First-principles data

Formula & System & Method & Remark & Arrhenius activation energy for reaction from the adsorbed state (250 °C) [eV] & log10 of the attempt frequency for reaction from the adsorbed state in s⁻¹ at 250 °C & log10 of the first-order rate constant for reaction of the adsorbed species, in s⁻¹, at 250 °C & log10(k_rev/s⁻¹) at 250 °C & log10 of the probability of reaction per gas-surface collision at 250 °C \\
\hline
amorphous SiO2 with 4.1×10¹⁴ OH/cm² & reaction O-H* + Ru(dmpd)2 → O-Ru(dmpd)* + Hdmpd (Ru(dmpd)2 = bis(2,4-dimethylpentadienyl)ruthenium), 1.45 nm² cell, gas at 10 Pa & transition-state theory on r2SCAN+rVV10 & this method missed its lab check on sticking probabilities; a higher saddle may lie on the way; a lower path may exist; one patch of a glass that a learned potential made; the saddle may be that of another motion; the slab has a lower form & 1.37 & 12.5 & -0.7 & 4.5 & -7.8 \\